We ran scalar-relativistic r2SCAN on the As–Zr pair (neutral atoms, isolated) (for the lowest state found, signed by the polarity of the zirconium end) and found that its dipole moment at a separation of 0.3 Å is -2.10 D, its dipole moment at a separation of 0.35 Å is -3.75 D, its dipole moment at a separation of 0.4 Å is 1.68 D, its dipole moment at a separation of 0.45 Å is 1.28 D, its dipole moment at a separation of 0.5 Å is 1.40 D and its dipole moment at a separation of 0.6 Å is 3.15 D.
When Ti on Al's site in B2 NiAl (Pm-3m) is calculated with DFT (r2SCAN) (remark: not checked against measurements), the relaxation volume is 3.4 Å3, the strain derivative of the formation energy under tensile biaxial strain in the (001) plane is -27 meV/% and the dE_f/dε (uniaxial stress ∥ [100], tensile ε > 0) is -8 meV/%.
We ran RPBE//r2SCAN+rVV10 on the reaction AsH2* → AsH* + H* (decomposition of an adsorbed fragment; the group's H moves to a surface As atom that is three or more bonds from its site, and its As atom bonds to a surface Ga atom that is two bonds from its site) at a threefold atom at the trench's edge and the dimer atom that it bears (Ga-AsH2 and As-H) on otherwise clean GaAs(001)-β2(2×4) (2.55 nm² cell) (remark: r2SCAN+rVV10 missed its lab check on barriers) and found that its ΔE‡ is 1.47 eV and its reverse barrier is 0.83 eV.
When gaseous CrO2 (name: chromium dioxide) is calculated with B2GP-PLYP-D3(BJ)//ωB97X-D3(BJ) (remark: the singlet is spin-contaminated, so the true gap is probably about twice this; spin-contaminated), the singlet–triplet electronic energy gap (E_S − E_T) is 0.22 eV.
When an O atom (neighbours Zn at 1.89 Å (which has 3 O), In at 2.11 Å (5 O), In at 2.17 Å (5 O); 2.7 Å from the defect) at an O vacancy (charge 0; the missing O was bonded to 2 Ga and 1 Zn; nearest metals Ga at 1.4 Å, Ga at 1.6 Å, Zn at 2.2 Å, Ga at 3.3 Å and In at 3.3 Å) in low-density a-InGaZnO4 (ρ = 5.24 g/cm³) is calculated with LAK ΔSCF on r2SCAN geometries (remark: not checked against measurements; a learned potential made the glass), the O 1s core-level shift (CLS) from the mean O binding energy in the pristine film is -0.20 eV.
We ran r2SCAN+rVV10 on Lu-substituted polar orthorhombic ZrO2 with Lu on 6.25% of cation sites and 1.56% of the O sites vacant to compensate it (zero stress, single Zr30Lu2O63 SQS, single domain, axis 1 ∥ long axis, axis 3 ∥ P (fluorite reference)) (remark: not checked against measurements) and found that its elastic constant C44 is 82 GPa, its elastic constant C55 is 79 GPa and its elastic constant C66 is 113 GPa.
We ran r2SCAN+rVV10 on cation-codoped polar orthorhombic ZrO2 containing Y (6.25% of cation sites) and Ta (6.25% of cation sites) (single-domain (001) epitaxial film at -2% in-plane biaxial strain, single Zr28Y2Ta2O64 SQS, 1 ∥ long axis, 3 ∥ polarization defined relative to the fluorite phase) (remark: not checked against measurements) and found that its piezoelectric tensor component e33 is -1.03 C/m2, its piezoelectric tensor component e31 is -0.89 C/m2, its piezoelectric tensor component e32 is -1.91 C/m2, its piezoelectric tensor component e15 is -0.04 C/m2 and its piezoelectric tensor component e24 is 0.89 C/m2.
When a Ga atom (neighbours O at 1.79, 1.83, 1.85 and 1.89 Å; nearest metal Zn at 3.06 Å) in a-In–Ga–Zn–O with cation ratio In:Ga:Zn = 2:1:1 (sample 5, generated by quenching, no defect introduced) is calculated with DFT (r2SCAN) (remark: not checked against measurements; a learned potential made the glass), the initial-state contribution to the Ga 1s binding energy shift from the average over Ga atoms in the defect-free film is -0.30 eV.
When scission of SiH3I* into SiH3* and I* on Si-terminated MnP-type RhSi(011) (cell axes ordered b < a < c) is calculated with RPBE//rev-vdW-DF2 (remark: a pose with a barely broken bond is lower; no saddle was found on the path), the activation energy along the proposed path, from the adsorbed reactant is 0.25 eV.
When InP (F-43m) with Se on 3.7% of the P sites (7.3×10²⁰ cm⁻³) (periodic array of neutral dopants, at the undoped r2SCAN+rVV10 lattice, no spin-orbit coupling) is calculated with HSE06 on r2SCAN geometries (remark: this method missed its lab check), the band-filling shift of the absorption edge for as many electrons in the rigid bands of the dopant-free host is 1.114 eV, the m*_opt (undoped host, rigid bands, same electron concentration) is 0.273 m_e and the bare plasma energy for the same number of electrons in the rigid bands of the undoped host is 1.92 eV.
When a substrate-free ZrO2 film with a thickness of 8 cation layers, cut parallel to the (011) plane of the polar Pca21 crystal (polarization along c, H2O adsorbed on both sides, 5 per side per 38 Å² surface cell) is calculated with r2SCAN+rVV10 (remark: not checked against measurements), the relative energy of the parent bulk polymorph, referenced to bulk monoclinic P21/c is 34.8 meV per cation.
We ran CCSD(T)//ωB97X-D3(BJ) on the appearance of Cl⁺ from gaseous MoSCl3 under electron impact (co-products: MoSCl2 + 2 e⁻) (remark: not checked against measurements; some of this molecule's thresholds have a large triples correction) and found that its thermochemical onset at 0 K is 16.26 eV.
We ran DFT-PBEsol on monoclinic (P21/c) ZrO2 with Ce on 12.5% of the cation sites (clamped to the polar phase's (001) plane at -2% biaxial strain, in its own lowest orientation, one quasi-random Zr28Ce4O64 cell) (remark: not checked against measurements; the monoclinic phase is strongly distorted) and found that its shortest pseudocubic lattice parameter is 5.000 Å, its intermediate pseudo-cubic cell parameter is 5.184 Å and its longest pseudocubic lattice parameter is 5.448 Å.
We ran PBEsol on HSE06 geometries on a Cu_Al center in sapphire (alumina) (charge 0, spin 1, about C3 symmetry, nucleus: Al with 6 O at 1.86 to 1.97 Å, 2.64 Å from the atom with the most spin) and found that its ²⁷Al C_Q is 2.34 MHz and its Voronoi spin population of the atom is -0.003 electrons.
We ran PBE0-D3(BJ) on the gas-phase reaction ZrFCl3 → ZrCl3 + F and found that its initial-state Zr-F bond length for the ligand that is lost is 1.873 Å, its total Wiberg-Mayer bond index to the leaving ligand is 0.90, its compliance-based force constant of the bond that breaks is 425 N/m, its q_Bader(leaving ligand) in the reactant is -0.67 e and its bond snapping energy (electronic, unrelaxed fragments) is 646 kJ/mol.
When the reaction benzaldehyde → C7H5O* + H* (by C-H scission, with the H going to the surface's N) on bare TiN(100) surface (1.16 nm² surface unit cell, gas-phase pressure of 10 Pa) is calculated with transition-state theory on rev-vdW-DF2//r2SCAN+rVV10 (remark: this method missed its lab check on sticking probabilities; the product can fall back, so it assumes a further step that takes 1 s; with estimated vibrations), the log₁₀ of the net reaction rate per surface site (s⁻¹) at 150 °C, side reactions ignored is -22.2, the log₁₀ of the net reaction rate per surface site (s⁻¹) at 250 °C, side reactions ignored is -17.9, the log₁₀ of the net reaction rate per surface site (s⁻¹) at 350 °C, side reactions ignored is -15.3 and the log₁₀ of the net reaction rate per surface site (s⁻¹) at 450 °C, side reactions ignored is -15.0.
When an In atom (with a share of the trapped electrons; neighbours O at 2.09, 2.15, 2.34 and 2.37 Å; nearest metal Zn at 3.14 Å; 1.75 Å from the defect) at an O vacancy (charge 0; the missing O was bonded to 2 In and 1 Zn; nearest metals In at 1.7 Å, In at 1.9 Å, Zn at 2.1 Å, In at 3.4 Å and In at 3.5 Å) in a-In–Ga–Zn–O with cation ratio In:Ga:Zn = 10:1:1 is calculated with DFT (r2SCAN) (remark: a learned potential made the glass; it may ionize in a larger cell), the n_s(defect) − n_s(no defect) within the same atom's sphere is 0.10.
We ran transition-state theory with Eckart tunneling on CCSD(T)//ωB97X-D3(BJ) on the gas-phase ligand exchange SnCl4 + Si2H6 → SnHCl3 + SiH3SiH2Cl (remark: not checked against measurements; its basis overbinds saddles with such heavy atoms, so the barrier is probably too low) and found that its log₁₀[k_∞(100 °C)/(cm³ molec⁻¹ s⁻¹)] is -32.6, its log₁₀[k_∞(200 °C)/(cm³ molec⁻¹ s⁻¹)] is -28.7, its log₁₀[k_∞(300 °C)/(cm³ molec⁻¹ s⁻¹)] is -26.1 and its log₁₀[k_∞(400 °C)/(cm³ molec⁻¹ s⁻¹)] is -24.2.
When the (Vac_Si + H_i) complex in alpha-quartz silica (P3221, trigonal) (charge +1, spin 1, about C1 symmetry, nucleus: O with 1 O at 1.21 Å, part of the defect and with the most spin) is calculated with r2SCAN on HSE06 geometries (remark: in a test radical the isotropic part was over 25% off the all-electron value), the isotropic part of the ¹⁷O hyperfine tensor is -55.0 MHz and the anisotropic part b of the ¹⁷O hyperfine interaction (A∥ = a_iso + 2b) is 47.7 MHz.
When gaseous AsO2(OH) (name: hydroxodioxoarsenic) is calculated with ωB97M-V//ωB97X-D3(BJ), the O 2p contribution to the orbital occupied by the extra electron at the optimized anion geometry is 55 %, the As 4p contribution to the orbital occupied by the extra electron at the optimized anion geometry is 18 %, the As 4s contribution to the orbital occupied by the extra electron at the optimized anion geometry is 18 %, the contribution from outside the free atoms' occupied shells to the extra electron's orbital in the optimised anion is 7 % and the RMS orbital radius of the additional electron in the relaxed negative ion is 1.8 Å.
When the Kr–La pair (neutral atoms, isolated) (zero of energy at infinitely separated atoms, lowest electronic state obtained) is calculated with scalar-relativistic ωB97M-V (remark: not checked against measurements), the E_int at R = 0.8 Å is 592.6 eV, the E_int at R = 0.9 Å is 380.3 eV, the E_int at R = 1 Å is 256.1 eV, the E_int at R = 1.1 Å is 177.4 eV, the E_int at R = 1.2 Å is 124.8 eV and the E_int at R = 1.3 Å is 87.97 eV.
We ran r2SCAN+rVV10 on polar orthorhombic (Pca21) ZrO2 with Tm on 18.8% of the cation sites and compensating vacancies on 4.69% of the O sites (stress-free, one quasi-random Zr26Tm6O61 cell) (remark: the polar phase is strongly distorted) and found that its cell volume normalised by the number of cation sites is 34.49 Å3 and its average polar anion displacement relative to the fluorite structure is 0.169 Å.
We ran ωB97M-V//PBE0-D3(BJ) on the gas-phase reaction ReCp(CO)2(PF3) → ReCp(CO)(PF3) + CO (remark: not checked against measurements) and found that its bond-breaking enthalpy at 298 K is 279.2 kJ/mol, its Gibbs energy change on reaction at 298 K and 1 bar is 234 kJ/mol, its Gibbs energy change on reaction at 500 K and 1 bar is 202 kJ/mol and its Gibbs energy change on reaction at 700 K and 1 bar is 170 kJ/mol.
When lithium- and zirconium-codoped wurtzite GaN, with 12.5% and 25% of cation sites occupied, respectively (relaxed lattice parameters and positions (zero stress), one Ga30Zr12Li6N48 SQS, no configurational averaging) is calculated with r2SCAN+rVV10, the mean Bader net atomic charge on gallium is 1.64 e, the mean Bader net atomic charge on lithium is 0.88 e, the mean Bader net atomic charge on zirconium is 2.29 e and the mean Bader net atomic charge on nitrogen is -1.71 e.